crystal, symmetry, method, volume [Å3/atom]
tetragonal Co1 Mo4 Ta5, P4/mmm, r²SCAN, 16
La3Ni3Cu, Cmcm, r²SCAN, 20